Simulation summary

HSE12s predicts that a (0001)-oriented Ir3Cu2 surface [R-3m] (10.7 Å thick film) has a computed E_g of 0.00 eV.

r2SCAN meta-GGA gives BaPbHfZrO6 [Cm] a computed E_g of 4.06 eV.

HSE06 hybrid DFT gives a (001)-oriented Y2Ta2C3 surface [C2/m] (16.3 Å thick film) a computed E_g of 0.00 eV.

HSE06 hybrid DFT gives the (11-20) surface of KIrF6 [R-3m] (3.8 Å film) a computed E_g of 1.95 eV.

rev-vdW-DF2 gives a (010)-oriented NbW3Mo surface [Fmm2] (4.5 Å thick film) a computed E_g of 0.00 eV.

vdW-DF-cx predicts that a (010)-oriented Mg5Rh6Sn surface [Cmmm] (19.7 Å thick film) has a computed E_g of 0.00 eV.

LAK predicts that NbSnTe3Se [Pm] has a computed E_g of 0.00 eV.

HSE06 hybrid DFT gives a (100)-oriented YIrZn surface [Cmcm] (6.2 Å thick film) a computed E_g of 0.00 eV.

HSE06 hybrid DFT predicts that a (101)-oriented Ti6CSb2 surface [Fm-3m] (19.1 Å thick film) has a computed E_g of 0.00 eV.

HSE12s gives a (001)-oriented Au3In2Bi2 surface [C2/m] (17.2 Å thick film) a computed E_g of 0.00 eV.

Experiment gives NbB (B_f, Cmcm) a band gap of 0 eV (a metal, no gap). PBEsol+DMFT predicts that niobium monoboride (NbB) [I41/amd] has a computed E_g of 0.00 eV.

HSE03 predicts that K2SrZn2Se2S2 [Cm] has a computed E_g of 2.53 eV.

HSE06 hybrid DFT predicts that Y5Ir4Ni [P4/mmm] has a computed E_g of 0.00 eV.

MS0 gives a (010)-oriented Mg2CdS2Se surface [Cmc21] (3.6 Å thick film) a computed E_g of 3.57 eV.

Experimentally, Zr2Al (phase not stated) has a band gap of 0 eV (metallic, no gap). revTPSS gives B82-Zr2Al a computed E_g of 0.00 eV.

DFT-LDA predicts that a (001)-oriented Zr2RhNi6 surface [C2/m] (18.0 Å thick film) has a computed E_g of 0.00 eV.

r2SCAN meta-GGA predicts that SrMgAu2Zn2 [P-3m1] has a computed E_g of 0.00 eV.

r2SCAN meta-GGA gives In3Al2N2P3 [R3m] a computed E_g of 0.00 eV.

HISS predicts that a (110)-oriented MgY5Sc4 surface [P4/mmm] (4.9 Å thick film) has a computed E_g of 0.00 eV.

vdW-DF3-opt2 predicts that a (001)-oriented TiTa2W2Mo4 surface [C2/m] (13.4 Å thick film) has a computed E_g of 0.00 eV.

HSE06 hybrid DFT predicts that a (110)-oriented Sc2RuBi surface [P4/mmm] (9.2 Å thick film) has a computed E_g of 0.00 eV.

HSEsol gives a (11-20)-oriented Ru2Co3Ni surface [P3m1] (7.8 Å thick film) a computed E_g of 0.00 eV.

HSE12 gives RhPoBr [C2/m] a computed E_g of 1.50 eV.

GGA-PBEsol predicts that the (001) surface of NiAu6Cu5 [Immm] (17.9 Å film) has a computed E_g of 0.00 eV.